Relaxed structures from a DFT study of P on Mg's site in MgZn3Se4 (P-43m)

They can include metastable forms and reference structures, such as a clean host or a free molecule. Learned potentials proposed many of the starting structures, and made any amorphous part.

A periodic cell (Mg5PSe24Zn18, charge +3), relaxed in r2SCAN:
48
Lattice="-5.7376 -5.7376 5.7376 -5.7376 5.7376 5.7376 -5.7376 0 -11.4751" pbc="T T T"
Zn -8.639 0.16 -8.567
Se -7.241 1.514 -7.146
Zn -8.545 -2.808 -5.864
Mg -5.767 0 -5.666
Zn -8.566 2.861 -5.577
Se -10.154 -4.395 -4.429
Se -7.256 -1.527 -4.266
Se -10.005 1.44 -4.27
Se -12.979 -1.443 -4.222
Zn -2.941 -0.134 -2.924
Zn -11.581 -2.826 -2.804
Zn -8.592 -0.031 -2.848
Zn -5.737 2.829 -2.83
Zn -11.318 2.859 -2.838
Se -7.224 -4.286 -1.528
Se -9.983 -1.55 -1.504
Se -4.336 -1.451 -1.469
Se -12.893 1.518 -1.519
Se -7.228 1.455 -1.46
Se -10.021 4.306 -1.433
Se -15.891 -1.286 -1.318
Zn -8.606 -2.95 -0.003
Mg -11.414 -0.008 -0.05
Mg -5.8 -0.005 0.049
Zn -8.604 2.858 -0.002
Se -1.317 -1.281 1.308
Se -7.192 4.305 1.431
Se -9.987 -4.287 1.524
Se -7.228 -1.551 1.499
Se -12.881 -1.453 1.465
Se -9.983 1.455 1.454
Se -4.32 1.523 1.514
Zn -5.619 -2.819 2.785
Zn -8.616 -0.027 2.84
Zn -11.472 2.827 2.825
Zn -5.892 2.865 2.844
Zn -14.27 -0.134 2.924
Se -4.23 -1.437 4.211
Se -9.956 -1.521 4.26
Se -7.204 1.436 4.267
Se -7.055 -4.392 4.418
Zn -8.641 2.865 5.559
P -5.741 -5.704 5.735
Mg -11.446 0.003 5.665
Mg -5.736 -0.017 5.736
Zn -8.668 -2.809 5.852
Se -9.958 1.516 7.136
Zn -8.565 0.153 8.555

A periodic cell (Mg5PSe24Zn18, charge +1), relaxed in r2SCAN:
48
Lattice="-5.7376 -5.7376 5.7376 -5.7376 5.7376 5.7376 -5.7376 0 -11.4751" pbc="T T T"
Se -7.206 1.476 -7.193
Zn -8.584 -2.852 -5.773
Mg -5.742 -0.003 -5.715
Zn -8.584 2.856 -5.694
Se -10.005 -4.266 -4.262
Se -7.221 -1.483 -4.266
Se -10.004 1.463 -4.273
Zn -8.605 -0.009 -2.864
Zn -2.898 -0.034 -2.896
Zn -11.413 2.868 -2.859
Zn -5.737 2.858 -2.86
Zn -11.508 -2.844 -2.843
Se -7.21 -4.265 -1.481
Se -15.725 -1.473 -1.481
Se -10.002 -1.482 -1.476
Se -4.283 -1.462 -1.473
Se -12.926 1.488 -1.488
Se -7.214 1.467 -1.472
Se -10.003 4.28 -1.457
Zn -8.606 -2.88 -0.003
Mg -11.46 0.003 -0.009
Mg -5.76 -0.003 0.004
Zn -8.605 2.858 0.001
Se -10.005 -4.263 1.474
Se -12.928 -1.467 1.465
Se -7.213 -1.485 1.478
Se -1.469 -1.455 1.458
Se -10.001 1.468 1.468
Se -4.282 1.478 1.47
Se -7.205 4.28 1.459
Zn -5.702 -2.843 2.843
Zn -5.775 2.865 2.847
Zn -14.31 -0.044 2.889
Zn -8.609 -0.006 2.861
Zn -2.885 0.057 2.885
Zn -11.475 2.859 2.857
Se -7.214 -4.261 4.268
Se -9.999 -1.474 4.262
Se -4.255 -1.46 4.255
Se -7.198 1.464 4.26
P -5.74 -5.734 5.738
Mg -11.472 0.006 5.719
Mg -5.736 -0.001 5.733
Zn -8.623 2.856 5.672
Zn -8.637 -2.845 5.764
Se -7.211 -1.468 7.206
Se -9.995 1.484 7.191
Zn -8.578 0.043 8.578

A periodic cell (Mg5PSe24Zn18, charge -1), relaxed in r2SCAN with forces of up to 0.20 eV/Å left:
48
Lattice="-5.7376 -5.7376 5.7376 -5.7376 5.7376 5.7376 -5.7376 0 -11.4751" pbc="T T T"
Zn -8.531 0.033 -8.603
Se -9.948 -1.394 -7.196
Se -7.174 1.525 -7.215
Mg -11.472 0.017 -5.73
Mg -5.689 0.108 -5.702
Zn -8.569 2.886 -5.698
Zn -8.64 -2.853 -5.641
Se -10.043 -4.262 -4.307
Se -7.171 -1.416 -4.276
Se -9.994 1.488 -4.26
Se -12.938 -1.398 -4.208
Zn -11.379 -2.86 -2.899
Zn -5.759 -2.874 -2.896
Zn -8.57 0.019 -2.867
Zn -14.35 0.036 -2.798
Zn -11.423 2.891 -2.832
Zn -2.17 -0.664 -2.172
Se -7.234 -4.211 -1.46
Se -9.993 -1.405 -1.469
Se -7.191 1.529 -1.508
Se -10.002 4.326 -1.456
Se -4.293 -1.557 -1.424
Se -12.953 1.53 -1.443
Mg -5.716 0.051 -0.073
Zn -8.674 -2.852 0.045
Mg -11.496 0.022 -0.012
Zn -8.635 2.865 -0.029
Se -7.19 -1.379 1.41
Se -4.178 1.435 1.399
Se -7.161 4.183 1.435
Se -9.957 -4.258 1.508
Se -12.964 -1.406 1.482
Se -10.014 1.478 1.457
Zn -11.423 -2.847 2.776
Zn -14.395 0.112 2.84
Zn -5.678 2.76 2.779
Zn -5.707 -2.717 2.868
Zn -8.605 -0.002 2.861
Se -7.346 -3.963 4.118
Se -4.271 4.174 4.22
Se -10.061 -1.381 4.273
Se -7.203 1.463 4.263
P -6.258 5.392 5.218
Zn -8.606 -2.72 5.759
Mg -11.544 0.05 5.752
Zn -8.68 2.761 5.793
Se -7.252 4.167 7.219
Se -10.074 1.44 7.287

A periodic cell (Mg5PSe24Zn18, charge -3), relaxed in r2SCAN with forces of up to 0.14 eV/Å left:
48
Lattice="-5.7376 -5.7376 5.7376 -5.7376 5.7376 5.7376 -5.7376 0 -11.4751" pbc="T T T"
Zn -8.376 -0.009 -8.62
Se -9.714 -1.403 -7.116
Se -7.094 1.49 -7.144
Se -10.066 4.345 -7.032
Zn -8.646 2.864 -5.787
Mg -5.693 -0.028 -5.671
Zn -8.579 -3.007 -5.613
Se -10.061 -4.393 -4.332
Se -10.001 1.393 -4.272
Se -12.795 4.293 -4.305
Se -12.919 -1.569 -4.232
Se -7.164 -1.517 -4.199
Se -4.238 1.414 -4.187
Zn -11.351 -2.941 -2.915
Zn -11.518 2.825 -2.891
Zn -8.579 -0.017 -2.835
Zn -14.312 -0.194 -2.743
Zn -2.827 -0.097 -2.505
Se -9.971 -1.502 -1.457
Se -7.185 1.545 -1.514
Se -7.263 -4.352 -1.404
Se -4.351 -1.688 -1.366
Se -12.904 1.401 -1.431
Se -10.012 4.202 -1.427
Mg -5.529 0.192 -0.134
Mg -11.433 -0.044 0.022
Zn -8.557 -2.867 0.11
Zn -8.581 2.852 0.078
Se -7.188 -1.144 1.156
Se -12.952 -1.471 1.471
Se -9.997 1.412 1.525
Se -7.233 4.25 1.581
Se -4.345 1.424 1.729
Zn -5.179 -2.633 2.657
Zn -11.421 -2.806 2.85
Zn -8.549 -0.149 2.937
Zn -14.429 -0.003 2.852
Zn -11.517 2.737 2.933
Zn -5.706 2.944 3.055
Se -7.273 -3.125 3.38
Se -7.178 1.4 4.314
Se -10.05 -1.493 4.396
P -7.315 -4.857 4.88
Mg -5.731 -0.141 5.718
Mg -11.507 -0.013 5.847
Zn -8.453 2.851 5.834
Zn -8.55 -3.214 5.903
Se -9.81 1.339 7.199

A periodic cell (Mg5PSe24Zn18, charge -2, atomic moments summing to 0.5 μB), relaxed in r2SCAN:
48
Lattice="-5.7376 -5.7376 5.7376 -5.7376 5.7376 5.7376 -5.7376 0 -11.4751" pbc="T T T"
Zn -8.378 -0.036 -8.66
Se -9.848 -1.349 -7.168
Se -7.079 1.453 -7.183
Se -10.023 4.193 -7.085
Zn -8.563 2.814 -5.759
Mg -11.455 -0.01 -5.715
Mg -5.643 -0.001 -5.677
Zn -8.645 -2.928 -5.643
Se -10.102 -4.351 -4.373
Se -7.173 -1.494 -4.261
Se -12.838 4.201 -4.299
Se -9.967 1.428 -4.228
Se -4.155 1.365 -4.155
Se -12.893 -1.362 -4.105
Zn -11.346 -2.925 -2.895
Zn -8.565 -0.048 -2.863
Zn -11.51 2.819 -2.853
Zn -14.421 -0.05 -2.67
Zn -2.525 -0.5 -2.509
Se -7.303 -4.294 -1.461
Se -7.158 1.465 -1.53
Se -10.001 4.238 -1.477
Se -4.352 -1.672 -1.396
Se -9.962 -1.482 -1.43
Se -12.951 1.458 -1.39
P -1.005 0.304 -0.986
Mg -5.62 0.084 -0.08
Zn -8.606 2.808 -0.069
Mg -11.485 -0.044 0.007
Zn -8.615 -2.895 0.099
Se -7.163 -1.305 1.354
Se -10.019 1.451 1.449
Se -4.116 1.46 1.442
Se -7.139 4.081 1.396
Se -12.928 -1.496 1.491
Zn -11.375 -2.872 2.836
Zn -5.577 -2.581 2.837
Zn -14.44 0.026 2.783
Zn -8.588 0.021 2.87
Zn -11.542 2.776 2.878
Zn -5.583 2.81 2.897
Se -7.508 -3.433 3.964
Se -10.115 -1.291 4.3
Se -7.181 1.451 4.286
Mg -11.583 0.086 5.825
Zn -8.638 -2.564 5.89
Zn -8.577 2.801 5.879
Se -10.047 1.449 7.334

A periodic cell (Mg5PSe24Zn18, atomic moments summing to 0.5 μB), relaxed in r2SCAN:
48
Lattice="-5.7376 -5.7376 5.7376 -5.7376 5.7376 5.7376 -5.7376 0 -11.4751" pbc="T T T"
Zn -8.614 -0.008 -8.596
Se -7.214 1.473 -7.215
Zn -8.568 -2.866 -5.784
Mg -5.747 0.002 -5.753
Zn -8.65 2.91 -5.791
Se -7.196 -1.478 -4.276
Se -9.983 1.456 -4.29
Se -9.924 -4.223 -4.21
Se -12.988 4.169 -4.206
Zn -11.479 -2.859 -2.855
Zn -8.597 -0.007 -2.881
Zn -2.865 -0.043 -2.936
Zn -11.413 2.816 -2.853
Zn -5.728 2.859 -2.883
Zn -14.379 -0.05 -2.831
Se -7.193 -4.267 -1.481
Se -9.994 -1.46 -1.468
Se -4.25 -1.469 -1.485
Se -12.927 1.447 -1.48
Se -7.196 1.464 -1.484
Se -9.995 4.264 -1.467
Zn -8.599 -2.874 -0.016
Mg -11.466 -0.004 0.01
Mg -5.717 0.009 -0.015
Zn -8.588 2.859 -0.007
P -0.371 0.365 0.366
Se -10.004 -4.274 1.442
Se -12.934 -1.493 1.45
Se -7.194 -1.464 1.438
Se -7.173 4.246 1.448
Se -9.992 1.469 1.461
Se -4.245 1.464 1.459
Zn -5.686 -2.856 2.799
Zn -14.292 -0.055 2.878
Zn -8.594 -0.01 2.852
Zn -11.46 2.864 2.858
Zn -5.67 2.894 2.893
Se -7.257 -4.2 4.15
Se -10.008 -1.462 4.245
Se -7.175 1.45 4.235
Se -4.281 -1.481 4.273
Se -4.338 4.335 4.328
Zn -8.611 -2.862 5.721
Mg -11.467 0.001 5.723
Mg -5.748 -0.009 5.75
Zn -8.594 2.818 5.675
Se -7.216 -1.482 7.209
Se -9.977 1.449 7.183

A periodic cell (Mg5PSe24Zn18, charge +2, atomic moments summing to 0.7 μB), relaxed in r2SCAN:
48
Lattice="-5.7376 -5.7376 5.7376 -5.7376 5.7376 5.7376 -5.7376 0 -11.4751" pbc="T T T"
Se -7.228 1.496 -7.176
Zn -8.568 -2.837 -5.814
Mg -5.755 0.002 -5.691
Zn -8.582 2.869 -5.644
Se -10.074 -4.325 -4.342
Se -7.241 -1.502 -4.266
Se -10.004 1.457 -4.275
Se -12.963 -1.456 -4.245
Zn -2.902 -0.087 -2.904
Zn -8.6 -0.013 -2.856
Zn -11.378 2.865 -2.858
Zn -11.541 -2.84 -2.831
Zn -5.735 2.851 -2.847
Se -7.222 -4.278 -1.512
Se -9.992 -1.516 -1.495
Se -4.306 -1.454 -1.471
Se -12.911 1.501 -1.503
Se -7.217 1.464 -1.467
Se -15.795 -1.386 -1.411
Se -10.021 4.288 -1.447
Zn -8.603 -2.91 -0.004
Mg -11.435 -0.003 -0.032
Mg -5.778 -0.004 0.029
Zn -8.605 2.86 -0.004
Se -1.407 -1.378 1.401
Se -7.19 4.289 1.442
Se -9.988 -4.277 1.505
Se -12.909 -1.456 1.463
Se -7.217 -1.52 1.494
Se -9.992 1.464 1.459
Se -4.3 1.501 1.497
Zn -5.665 -2.848 2.822
Zn -8.61 -0.012 2.85
Zn -11.474 2.847 2.841
Zn -14.31 -0.088 2.898
Zn -2.9 0.096 2.898
Zn -5.825 2.874 2.854
Se -4.249 -1.458 4.239
Se -7.141 -4.326 4.341
Se -9.97 -1.499 4.261
Se -7.202 1.458 4.266
Zn -8.625 2.874 5.627
P -5.739 -5.725 5.737
Mg -11.456 0.004 5.688
Mg -5.737 -0.005 5.734
Zn -8.645 -2.837 5.809
Se -9.974 1.499 7.163
Zn -8.575 0.095 8.572

A periodic cell (Mg5PSe24Zn18, atomic moments summing to 0.5 μB), relaxed in r2SCAN:
48
Lattice="-5.7376 -5.7376 5.7376 -5.7376 5.7376 5.7376 -5.7376 0 -11.4751" pbc="T T T"
Zn -8.577 0.073 -8.547
Se -9.955 -1.431 -7.177
Se -7.171 1.522 -7.175
Mg -11.459 0.014 -5.718
Mg -5.739 0.004 -5.716
Zn -8.649 -2.912 -5.648
Zn -8.54 2.872 -5.64
Se -10.112 -4.359 -4.374
Se -7.201 -1.469 -4.246
Se -12.919 -1.432 -4.216
Se -9.986 1.477 -4.235
Se -12.941 4.228 -4.17
Zn -11.383 -2.911 -2.914
Zn -5.715 -2.854 -2.855
Zn -2.846 0.042 -2.865
Zn -14.3 0.076 -2.85
Zn -8.58 -0.003 -2.838
Zn -11.386 2.868 -2.777
Se -7.204 -4.245 -1.478
Se -15.669 -1.495 -1.463
Se -9.991 -1.465 -1.463
Se -4.234 -1.442 -1.459
Se -7.184 1.495 -1.458
Se -12.921 1.506 -1.43
Se -9.956 4.313 -1.431
Zn -8.592 -2.861 0.001
Mg -11.453 0.004 0.009
Mg -5.718 0.021 -0.003
Zn -8.569 2.893 0.024
Se -10.004 -4.245 1.471
Se -12.918 -1.424 1.519
Se -7.19 -1.443 1.464
Se -9.982 1.489 1.475
Se -4.231 1.477 1.467
Se -7.171 4.298 1.494
Zn -14.4 0.093 2.819
Zn -11.445 -2.844 2.887
Zn -5.663 -2.774 2.858
Zn -8.581 0.021 2.871
Zn -5.709 2.865 2.863
Se -7.215 -4.13 4.23
Se -9.982 -1.431 4.287
Se -7.177 1.485 4.279
P -6.291 5.191 5.197
Mg -11.48 0.032 5.732
Zn -8.59 2.872 5.743
Zn -8.593 -2.79 5.795
Se -10.004 1.487 7.219

A periodic cell (Mg5PSe24Zn18, charge -2, atomic moments summing to 0.5 μB), relaxed in r2SCAN with forces of up to 0.10 eV/Å left:
48
Lattice="-5.7376 -5.7376 5.7376 -5.7376 5.7376 5.7376 -5.7376 0 -11.4751" pbc="T T T"
Se -7.202 1.464 -7.286
Se -9.826 -1.376 -7.169
Se -10.03 4.254 -7.177
Mg -5.816 -0.047 -5.83
Zn -8.657 2.828 -5.817
Zn -8.567 -2.891 -5.642
Se -4.423 1.459 -4.383
Se -12.815 4.277 -4.364
Se -10.03 1.419 -4.294
Se -9.91 -4.331 -4.247
Se -7.166 -1.467 -4.209
Zn -11.403 -2.957 -2.959
Zn -14.315 -0.207 -2.895
Zn -3.121 -0.106 -2.909
Zn -8.632 -0.002 -2.875
Zn -11.567 2.827 -2.92
Zn -5.781 2.872 -2.899
Se -10.056 -1.462 -1.508
Se -12.981 1.416 -1.487
Se -7.233 1.474 -1.478
Se -10.036 4.202 -1.477
Se -7.281 -4.259 -1.398
Se -4.332 -1.559 -1.392
Zn -8.657 -2.776 0.048
Mg -11.525 -0.024 -0.011
Mg -5.823 -0.027 0.015
Zn -8.633 2.849 0.015
Se -12.991 -1.501 1.447
Se -7.241 -1.455 1.469
Se -4.324 1.42 1.481
Se -10.074 1.459 1.466
Se -7.277 4.235 1.53
Zn -2.741 -0.064 2.725
Zn -8.648 -0.053 2.816
Zn -14.349 -0.029 2.904
Zn -11.514 2.809 2.936
Zn -5.706 2.851 2.942
Zn -4.99 -3.46 3.517
Se -7.81 -3.936 3.811
Se -7.237 1.417 4.244
Se -10.195 -1.36 4.269
P -6.027 -4.764 5.047
Zn -8.833 -2.865 5.708
Mg -5.756 -0.056 5.688
Mg -11.591 0.052 5.848
Zn -8.499 2.867 5.8
Se -7.193 -1.599 7.104
Se -9.895 1.381 7.176

A periodic cell (Mg5PSe24Zn18, charge -3), relaxed in r2SCAN with forces of up to 0.12 eV/Å left:
48
Lattice="-5.7376 -5.7376 5.7376 -5.7376 5.7376 5.7376 -5.7376 0 -11.4751" pbc="T T T"
Se -7.328 1.423 -7.147
Zn -8.355 -2.595 -6.104
Mg -5.586 0.156 -5.822
Zn -8.711 2.894 -5.796
Mg -11.427 -0.086 -5.716
P -10.717 -5.051 -4.425
Se -9.998 1.419 -4.259
Se -6.945 -1.197 -4.235
Se -9.162 -3.333 -4.092
Zn -11.67 -3.359 -3.195
Zn -11.542 2.823 -2.943
Zn -5.789 2.837 -2.868
Zn -5.844 -2.862 -2.789
Zn -8.639 -0.093 -2.825
Zn -2.831 0.044 -2.81
Se -12.932 1.372 -1.568
Se -7.263 -4.316 -1.418
Se -10.088 -1.451 -1.393
Se -4.253 -1.496 -1.445
Se -7.22 1.438 -1.416
Se -10.071 4.078 -1.338
Zn -8.575 -2.785 -0.039
Mg -5.707 -0.022 0.014
Mg -11.525 0.008 0.066
Zn -8.62 2.778 0.112
Se -4.246 1.482 1.417
Se -9.935 -4.188 1.495
Se -13.009 -1.511 1.486
Se -7.187 -1.454 1.503
Se -7.22 4.225 1.509
Se -10.058 1.434 1.579
Zn -14.859 -0.29 2.602
Zn -2.793 -0.047 2.723
Zn -5.799 -2.989 2.885
Zn -8.619 -0.038 2.923
Zn -5.655 2.861 2.912
Se -4.295 -1.411 4.089
Se -7.12 -4.385 4.326
Se -10.05 -1.497 4.281
Se -7.179 1.412 4.292
Se -4.391 4.303 4.337
Zn -8.543 -2.944 5.616
Mg -11.528 -0.005 5.757
Zn -8.576 2.841 5.792
Se -7.149 4.241 7.119
Se -7.219 -1.543 7.171
Se -10.004 1.399 7.21
Zn -8.681 -0.176 8.631

A periodic cell (Mg5PSe24Zn18, charge -3), relaxed in r2SCAN with forces of up to 0.12 eV/Å left:
48
Lattice="-5.7376 -5.7376 5.7376 -5.7376 5.7376 5.7376 -5.7376 0 -11.4751" pbc="T T T"
Zn -8.39 0.005 -8.789
Se -7.177 1.555 -7.311
Se -9.72 -1.29 -7.172
Se -10.1 4.336 -7.08
Mg -5.892 -0.11 -5.94
Zn -8.614 2.926 -5.818
Mg -11.377 -0.036 -5.723
Zn -8.623 -2.907 -5.647
Se -4.529 1.442 -4.589
Se -12.772 4.296 -4.416
Se -10.024 -4.32 -4.29
Se -9.915 1.465 -4.269
Se -7.125 -1.546 -4.233
Se -12.835 -1.262 -4.052
Zn -2.999 -0.596 -3.05
Zn -11.522 2.852 -2.958
Zn -11.308 -2.837 -2.887
Zn -8.524 -0.021 -2.908
Zn -14.411 -0.004 -2.674
Se -7.082 1.408 -1.533
Se -9.99 4.181 -1.502
Se -4.312 -1.762 -1.395
Se -9.871 -1.438 -1.436
Se -12.904 1.504 -1.404
Zn -8.569 2.727 -0.104
Mg -11.459 -0.048 -0.024
Mg -5.584 -0.006 -0.023
Zn -8.542 -2.896 0.123
Se -9.961 1.388 1.448
Se -4.129 1.5 1.408
Se -7.096 4.001 1.356
Se -12.917 -1.469 1.485
Se -7.056 -1.449 1.497
Zn -11.32 -2.873 2.842
Zn -14.387 0.012 2.831
Zn -8.521 -0.057 2.885
Zn -11.498 2.675 2.897
Zn -5.525 2.806 2.942
Zn -5.602 -2.83 3.234
Se -8.205 -4.211 3.287
Se -9.93 -1.432 4.342
Se -12.965 1.372 4.34
Se -7.118 1.417 4.283
P -6.576 -4.096 4.874
Zn -8.199 -2.806 5.838
Mg -11.424 0.001 5.838
Zn -8.477 2.761 5.896
Se -9.995 1.479 7.334

A periodic cell (Mg5PSe24Zn18, atomic moments summing to 0.6 μB), relaxed in r2SCAN:
48
Lattice="-5.7376 -5.7376 5.7376 -5.7376 5.7376 5.7376 -5.7376 0 -11.4751" pbc="T T T"
Zn -8.582 0.072 -8.55
Se -9.953 -1.439 -7.178
Se -7.174 1.527 -7.184
Mg -11.461 0.008 -5.722
Mg -5.744 0.009 -5.721
Zn -8.643 -2.917 -5.642
Zn -8.542 2.874 -5.646
Se -10.104 -4.353 -4.37
Se -7.199 -1.466 -4.249
Se -12.919 -1.434 -4.212
Se -9.988 1.478 -4.243
Se -12.949 4.239 -4.199
Zn -11.367 -2.908 -2.914
Zn -5.72 -2.857 -2.859
Zn -2.858 0.042 -2.867
Zn -8.581 0 -2.845
Zn -14.3 0.077 -2.849
Zn -11.386 2.883 -2.8
Se -7.202 -4.246 -1.477
Se -15.686 -1.492 -1.467
Se -9.985 -1.46 -1.46
Se -4.249 -1.445 -1.462
Se -7.19 1.495 -1.459
Se -12.915 1.516 -1.443
Se -9.964 4.315 -1.436
Zn -8.587 -2.859 -0.001
Mg -11.458 0.007 0.002
Mg -5.73 0.013 -0.001
Zn -8.586 2.888 0.02
Se -10.007 -4.243 1.466
Se -7.187 -1.458 1.478
Se -12.924 -1.42 1.514
Se -9.985 1.481 1.477
Se -4.24 1.471 1.466
Se -7.185 4.294 1.486
Zn -14.403 0.1 2.822
Zn -11.454 -2.846 2.88
Zn -5.65 -2.796 2.863
Zn -8.588 0.007 2.872
Zn -5.727 2.861 2.859
Se -7.211 -4.158 4.245
Se -9.982 -1.447 4.288
Se -7.186 1.473 4.277
P -6.343 5.139 5.14
Mg -11.484 0.019 5.727
Zn -8.604 2.864 5.732
Zn -8.594 -2.796 5.809
Se -10.006 1.472 7.212

A periodic cell (Mg11PSe48Zn36, charge +3), relaxed in r2SCAN:
96
Lattice="5.7376 11.4751 5.7376 5.7376 5.7376 -11.4751 -5.7376 11.4751 -5.7376" pbc="T T T"
Zn 0.163 14.303 -14.281
Se 1.488 15.765 -12.903
Zn -2.807 14.411 -11.523
Zn 2.859 20.067 -11.473
Zn 2.906 14.347 -11.431
Mg 0.019 17.235 -11.431
Zn 2.818 8.699 -11.332
Se 4.291 10.071 -10.009
Se 1.471 12.948 -10.019
Se -1.454 15.76 -10
Se 4.28 15.785 -10.004
Se 1.482 18.7 -9.992
Se 4.282 21.466 -10.026
Zn -2.794 11.656 -8.68
Zn 2.894 22.952 -8.653
Zn -0.025 8.673 -8.566
Zn 5.633 8.652 -8.583
Zn 2.872 11.529 -8.581
Zn 0.059 14.392 -8.624
Zn 5.707 14.353 -8.624
Zn 2.877 17.239 -8.591
Zn 5.722 20.074 -8.599
Zn 2.809 5.917 -8.545
Se 7.218 9.96 -7.265
Se 4.296 24.464 -7.272
Se 4.288 7.226 -7.169
Se 1.498 10.022 -7.212
Se -1.407 12.964 -7.21
Se 4.289 12.966 -7.196
Se 1.48 15.782 -7.191
Se 7.171 15.778 -7.209
Se 4.252 18.72 -7.188
Se 1.488 21.527 -7.234
Se 7.244 21.452 -7.205
Zn 8.545 14.296 -5.897
Zn -2.799 14.427 -5.895
Mg 5.783 11.481 -5.769
Zn 2.835 20.12 -5.751
Mg 5.735 22.955 -5.753
Zn 2.878 8.656 -5.702
Mg 0.07 11.499 -5.738
Zn 2.889 14.38 -5.745
Mg -0.003 17.231 -5.713
Mg 5.696 17.245 -5.739
Zn -2.796 8.564 -5.589
Se -4.413 12.805 -4.431
Se 10.172 15.92 -4.434
Se 1.475 7.216 -4.293
Se -1.408 10.028 -4.274
Se 4.308 10.043 -4.278
Se 1.507 12.968 -4.277
Se 7.259 12.998 -4.296
Se -1.499 15.704 -4.282
Se 4.26 15.786 -4.266
Se 7.154 18.722 -4.265
Se 1.459 18.743 -4.224
Se 4.221 21.516 -4.24
Zn 0.152 2.954 -2.939
Zn 2.915 5.803 -2.896
Zn 0.058 8.609 -2.853
Zn 5.76 8.64 -2.878
Zn 2.905 11.5 -2.884
Zn 0.024 14.331 -2.894
Zn 5.735 14.375 -2.913
Zn 2.844 17.216 -2.861
Zn -0.141 20.045 -2.932
Zn -2.815 5.729 -2.832
Zn -2.771 11.355 -2.794
Se 1.482 4.341 -1.481
Se -1.456 7.245 -1.475
Se 4.301 7.233 -1.472
Se 1.491 10.046 -1.481
Se -1.485 12.958 -1.507
Se 4.299 12.978 -1.497
Se 1.467 15.732 -1.471
Se 7.249 15.776 -1.534
Se -1.474 18.638 -1.489
Se 4.222 18.73 -1.458
Se 1.319 21.66 -1.316
Mg 5.751 11.505 -0.055
P 0.003 0.024 -0.007
Mg 0.016 5.807 -0.004
Zn 2.865 8.613 -0.047
Mg 0.014 11.5 -0.008
Zn 2.886 14.336 -0.027
Mg 0.006 17.181 -0.008
Mg 5.738 17.218 -0.02
Se 4.28 10.039 1.418
Se 7.228 12.986 1.397
Se 1.482 7.255 1.465
Se 1.506 12.965 1.495
Se 4.285 15.714 1.488
Se 1.485 18.639 1.472
Zn 2.834 5.724 2.811
Zn 2.801 11.36 2.784
Se 4.43 12.815 4.417

A periodic cell (Mg11PSe48Zn36, charge +1), relaxed in r2SCAN:
96
Lattice="5.7376 11.4751 5.7376 5.7376 5.7376 -11.4751 -5.7376 11.4751 -5.7376" pbc="T T T"
Se 1.452 18.686 -15.754
Zn 0.049 14.326 -14.307
Se 1.471 15.753 -12.928
Mg 0.003 11.479 -11.474
Zn 2.874 14.344 -11.465
Zn -2.855 14.356 -11.482
Mg -0.003 17.213 -11.454
Zn 2.86 20.072 -11.473
Zn 2.848 8.649 -11.422
Se 4.271 10.034 -10.002
Se 1.468 12.949 -10.008
Se -1.473 15.743 -9.996
Se 4.265 15.752 -10.008
Se 1.464 18.683 -10.004
Se 4.269 21.474 -10.014
Zn 2.843 5.798 -8.565
Zn -0.007 8.619 -8.595
Zn 5.686 8.642 -8.58
Zn -2.828 11.526 -8.63
Zn 2.861 11.493 -8.598
Zn 5.721 14.345 -8.616
Zn 0.014 14.354 -8.609
Zn 2.862 17.211 -8.61
Zn 5.728 20.077 -8.607
Zn 2.87 22.943 -8.619
Se 4.273 7.217 -7.187
Se 1.477 10.005 -7.21
Se 7.203 10.001 -7.212
Se 4.273 12.948 -7.207
Se -1.452 12.952 -7.201
Se 1.472 15.747 -7.204
Se 7.196 15.747 -7.207
Se 4.263 18.682 -7.207
Se 10.02 18.689 -7.188
Se 1.469 21.487 -7.216
Se 7.211 21.476 -7.205
Se 4.273 24.422 -7.216
Zn 8.582 14.326 -5.78
Zn -2.848 14.374 -5.788
Zn 2.863 20.083 -5.751
Mg 0.005 5.738 -5.735
Zn -2.829 8.587 -5.695
Zn 2.864 8.618 -5.722
P -5.734 11.472 -5.735
Mg 0.021 11.475 -5.74
Mg 5.737 11.477 -5.739
Zn 2.868 14.341 -5.743
Mg -0.002 17.211 -5.739
Mg 5.724 17.218 -5.734
Se 1.467 7.211 -4.269
Se -1.453 10.014 -4.267
Se 4.274 10.01 -4.266
Se 1.472 12.945 -4.273
Se 7.213 12.954 -4.275
Se -1.477 15.735 -4.274
Se 4.261 15.748 -4.27
Se 10.009 15.762 -4.26
Se 1.467 18.687 -4.267
Se 7.197 18.693 -4.264
Se 4.26 21.485 -4.269
Zn 0.054 2.904 -2.887
Zn -2.854 5.731 -2.858
Zn 2.877 5.755 -2.874
Zn 0.013 8.608 -2.862
Zn 5.733 8.603 -2.869
Zn 2.867 11.475 -2.876
Zn 0.002 14.335 -2.878
Zn 5.728 14.346 -2.877
Zn 2.859 17.204 -2.869
Zn -0.031 20.061 -2.895
Zn -2.849 11.433 -2.849
Se 1.472 4.293 -1.467
Se -1.47 7.219 -1.471
Se 4.27 7.21 -1.464
Se 1.47 10.016 -1.472
Se -1.477 12.941 -1.478
Se 4.272 12.945 -1.476
Se 1.463 15.736 -1.47
Se 7.211 15.748 -1.48
Se -1.472 18.675 -1.476
Se 4.265 18.681 -1.467
Se 1.485 21.488 -1.472
Mg 0.001 5.765 0.001
Zn 2.859 8.607 -0.015
Mg 0 11.478 0
Mg 5.742 11.48 -0.013
Zn 2.871 14.339 -0.01
Mg 0.003 17.207 0.002
Se 1.471 7.22 1.471
Se 4.271 10.007 1.459
Se 1.478 12.943 1.476
Se 7.216 12.953 1.46
Se 4.276 15.733 1.474
Se 1.478 18.679 1.475
Zn 2.851 11.433 2.849
Zn 2.855 5.729 2.855
